crystal	system	method	remark	result
SiHCl3 adsorbed on Si-terminated CoSi2(111) precovered with 9.0 Cl per nm²	1.12 nm² cell	rev-vdW-DF2	the surface itself rearranges; may include a further rebuilding of the surface	Cl–Si bond distance in the adsorbate 2.04 Å; Si–H bond distance in the adsorbate 1.48 Å
SiBr3Cl on Si-terminated tetragonal MoSi2(112)	-	rev-vdW-DF2	-	Cl–Si bond distance in the adsorbate 2.04 Å; length of the longest Si-Br bond within the adsorbed species 2.22 Å
SiBr3Cl adsorbed on Si-terminated NbSi2(10-12)	-	rev-vdW-DF2	-	Cl–Si bond distance in the adsorbate 2.04 Å; length of the longest Si-Br bond within the adsorbed species 2.22 Å
SiBrCl3 adsorbed on Si-terminated C49-TiSi2(021) (axes a < c < b)	-	rev-vdW-DF2	-	Cl–Si bond distance in the adsorbate 2.04 Å; Si–Br bond distance in the adsorbate 2.21 Å